Computed values

| Formula | Space group | System | Functional | Remark | Result |
|---|---|---|---|---|---|
| c-silicon | - | complex formed by an interstitial carbon atom and substitutional gold, charge -2, spin 1/2, about Cs symmetry, nucleus: Si with 4 Si at 2.34 to 2.36 Å, 3.23 Å from the atom with the most spin, mean of 2 alike | PBEsol on HSE06 geometries | another electronic state than HSE06's | atomic spin population (Voronoi partitioning) 0.003 electrons |
| gas-phase reaction Mo(OMe)5 → MoH(OMe)4 + HCHO | - | - | CCSD(T)//PBE0-D3(BJ) | not checked against measurements; the saddle lies below the separated products | enthalpy of activation, ΔH‡, at T = 298 K for one step 183.4 kJ mol⁻¹ |
| amorphous HfF4 | - | reaction Hf* + 4 F* + HBr(g) → Hf vacancy + HfF3Br(g) + HF(g) at a top Hf atom (originally bonded to 6 F), 1.39 nm² cell | HSE06-D3(BJ)//r²SCAN+rVV10 | r2SCAN+rVV10 missed its lab check on which materials etch; one site of one small amorphous model | overall ΔE per removed atom 2.83 eV |
| wurtzite ZnO doped with 4.17% Be on the cation sites | - | stress-free, one quasi-random Zn46Be2O48 cell | PBEsol | the same calculation in r2SCAN+rVV10 missed its lab check | optical dielectric constant normal to the c-axis 5.03; optical dielectric constant along the c-axis 5.10 |
| Al3Sc | Pm-3m | interstitial Al | PBEsol | not checked against measurements | effective energy of formation of the defect at 300 °C, stoichiometric crystal 3.21 eV |
| h-BN | P63/mmc | C on B's site | DD-RSH-CAM | this method missed its lab check | charge-state transition level (0/+) referenced to the VBM 4.25 eV; donor ionization energy (0/+) 2.48 eV; acceptor ionization energy (-/0) 6.19 eV; charge-state transition level (-/0) under the CBM 0.54 eV |
| HZO | Pc | Ar_i migration, an ordered alloy, path: the lowest for long-range travel along one line, charge 0 | r²SCAN | depends on the cell's size; a rival form or path lies close; not checked against measurements | lowest principal value of the migration dipole tensor, P_saddle − ⟨P_ground⟩ with the ground state averaged over its orientations (positive when it dilates the lattice) -14.3 eV; intermediate principal value of the saddle-point elastic dipole tensor relative to the orientation-averaged ground state (positive = expansive) 4.3 eV; largest principal value of the saddle-point elastic dipole tensor relative to the orientationally averaged ground-state dipole tensor (positive for lattice expansion) 9.6 eV |
| the product complex of the gas-phase ligand exchange IrF6 + BCl3 → IrClF5 + BCl2F | - | quartet | ωB97M-V//ωB97X-D3(BJ) | not checked against measurements; strong spin-orbit coupling is left out | enthalpy at 298 K with respect to the infinitely separated reactants -119.6 kJ mol⁻¹ |
| isolated Mn⁰–Co⁰ atom pair | - | lowest electronic state found, relative to the separate atoms | scalar-relativistic Hartree-Fock | not checked against measurements | interatomic potential energy U(r) at r = 2 Å 3.505 eV |
| cleavage of hydrogen from surface-bound CH3C(CH3)CH3, with CH3C(CH2)CH3 and H both staying adsorbed, on tetragonal WSi2(112) terminated by silicon | - | - | rev-vdW-DF2 | not checked against measurements | energy of reaction with all species adsorbed separately 0.25 eV |
| extra Sb atom in organosilicate glass (SiCOH) with CH2 as a quarter of its bridges | - | mean over cells' lowest sites | HSE06 on r²SCAN geometries | not checked against measurements; the glass is a bond-switching model; inside a band | charge-state transition level (2+/3+) referenced to the VBM -0.08 eV |
| alumina | R-3c | corundum-type structure, in tension along [10-11], other stresses relaxed | r²SCAN | - | length of the most stretched Al–O bond at 0% tensile strain 1.967 Å; length of the most stretched Al–O bond at 1% tensile strain 1.984 Å; length of the most stretched Al–O bond at 2.5% tensile strain 2.010 Å; length of the most stretched Al–O bond at 5% tensile strain 2.064 Å; length of the most stretched Al–O bond at 7.5% tensile strain 2.126 Å; length of the most stretched Al–O bond at 10% tensile strain 2.209 Å |